Computed values

Compound & Space group & System & Functional & Remark & Result & expt. \\
\hline
Sr2SeF2 & I4/mmm & - & LDA & - & formation energy -3.5 eV/atom & - \\
In$_3$Al$_4$P$_4$Bi$_3$ & R3m, No. 160 & - & r²SCAN & - & volume 28 Å³/atom & - \\
ordered In$_{0.8}$Ga$_{0.2}$P$_{0.8}$Sb$_{0.2}$ & Imm2, No. 44 & at 4.5 GPa & GGA-PBEsol & - & volume 24 Å³/atom & - \\
Ir$_2$CaSiGe & I4mm, No. 107 & +1% biaxial strain in the (100) plane & GGA-PBEsol & - & volume 17 Å³/atom & - \\
rock-salt ZrN & - & +3% uniaxial strain along [111], other dimensions held & GGA-PBEsol & - & resistivity at 300 K 13 μΩ cm & unstrained ZrN (rock-salt, Fm-3m): resistivity = 13.6 μΩ cm (bulk, approximate) \\
AlMn$_2$V & I4/mmm, No. 139 & - & SevenNet-0 (machine-learned potential) & - & volume 12 Å³/atom & - \\
A15 AlMo$_3$ & - & - & LDA & - & density of states within about 0.2 eV of the Fermi level 0.411 states/eV per atom & - \\
Sr2Sb2O2S3 & C2/m & - & BEEF-vdW & without LO-TO splitting & highest zone-center phonon 613 cm-1 & - \\
Zn$_2$SrK$_2$S$_4$ & C2/m, No. 12 & - & GGA-PBEsol & - & transverse speed of sound in a polycrystal 2.132 km/s; elastic Debye temperature 242.0 K & - \\
PbBa$_2$F$_6$ & Immm, No. 71 & - & LDA & - & hole mass (harmonic mean over directions) 3.091 m_e & - \\
Ir$_4$YCa & F$\bar{4}$3m, No. 216 & - & r2SCAN+SOC & - & formation energy -0.7 eV/atom & - \\
CuLa$_2$AsS$_5$ & Ima2, No. 46 & - & HSE06 & - & calculated smallest direct gap 2.456 eV & - \\
ordered Ga$_{1.5}$Al$_{0.5}$Se$_{0.5}$Te$_{1.5}$S & Cm, No. 8 & - & r²SCAN & - & volume 28 Å³/atom & - \\
SnCuY & P4/nmm, No. 129 & - & r²SCAN & - & volume 22 Å³/atom & - \\
ordered KInSi$_{1.5}$Ge$_{0.5}$O$_6$ & P1, No. 1 & - & GGA-PBEsol & - & shear modulus (Hill average) 52.86 GPa; Young's modulus (Hill average) 135.3 GPa; highest zone-centre vibration of the computed cell 993.1 cm⁻¹; energy of mixing from KInGe2O6 and KInSi2O6 in the C2/c structure 2.651 meV/atom; Poisson's ratio (Hill average) 0.280; longitudinal speed of sound in a polycrystal 6.324 km/s & - \\
MgCuRhSc & F$\bar{4}$3m, No. 216 & - & GGA-PBEsol & - & lowest optical phonon at the zone centre (negative if imaginary) 116.3 cm⁻¹; electrons' mean free path at 300 K 5.876 nm & - \\
KNaCu2Te2 & P-3m1 & - & MACE-MPA-0 (machine-learned potential) & - & lowest optical phonon at the zone centre (negative if imaginary) 33.20 cm⁻¹ & - \\
TiW$_2$Ta & Pm, No. 6 & - & PET-OMAD-S (machine-learned potential) & - & lowest optical phonon at the zone centre (negative if imaginary) 116.5 cm⁻¹ & - \\
ordered LiIn$_{0.5}$Al$_{0.5}$SSe & P1, No. 1 & - & LDA & - & calculated smallest direct gap 2.301 eV & - \\
ordered Hg$_{0.25}$Cd$_{0.75}$S$_{0.25}$Se$_{0.75}$ & Cm, No. 8 & - & LDA & doubtful: the gap is so narrow that the bands may be inverted & hole mass (harmonic mean over directions) 0.072 m_e & - \\
FrInO2 & I-42d & +2% uniaxial strain along [100] & r²SCAN & - & lattice constant c 8.407 Å; density 6.995 g/cm³; mean distance to the nearest neighbour 2.333 Å; shortest distance from O to its first shell of neighbours 2.061 Å; longest distance from O to its first shell of neighbours 2.068 Å; mean transverse strain -0.857 % & - \\
K2LiAlH6 & Fm-3m & at 1.5 GPa & M06-2X & - & calculated smallest direct gap 6.670 eV & - \\
BeIn2SnAs2P2 & C2 & - & GGA-PBEsol & without LO-TO splitting & highest zone-center phonon 541 cm-1 & - \\
Cs$_2$SeI$_4$ & I4/mmm, No. 139 & -2.4% biaxial strain in the (001) plane & GGA-PBEsol & - & energy relative to the unstrained cell 2.569 meV/atom; mean in-plane stress, positive in tension -0.378 GPa & - \\
MgCd2Hg2Se5 & I-4m2 & - & HSE06 & - & lattice constant a 4.333 Å; lattice constant c 30.51 Å; density 6.060 g/cm³; mean distance to the nearest neighbour 2.641 Å; shortest distance from Se to its first shell of neighbours 2.588 Å; longest distance from Se to its first shell of neighbours 2.671 Å & - \\
Ni$_2$As$_2$O$_7$ & C2/m, No. 12 & at 15 GPa & GGA-PBEsol & - & largest spin moment on one atom 1.576 μB & - \\
La5P4As & Immm & - & r²SCAN & - & volume 28 Å³/atom & - \\
HfBC & P6$_3$/mmc, No. 194 & - & PET-OMat-S (machine-learned potential) & - & bulk modulus 230 GPa & - \\
Cd3Zn5S6Se2 & P3m1 & - & MACE-MPA-0 (machine-learned potential) & - & formation energy -0.7 eV/atom & - \\
wurtz-stannite CdAg$_2$SiS$_4$ & - & +3.6% shear strain between [010] and [100] & GGA-PBEsol & - & energy relative to the unstrained cell 1.381 meV/atom; shear stress 0.572 GPa & - \\
B2 AlCo & - & - & r²SCAN & without LO-TO splitting & highest zone-center phonon 348 cm-1 & - \\
TiGe3C4 & P3m1 & - & GFN1-xTB (tight binding) & - & electron effective mass 2.11 m_e & - \\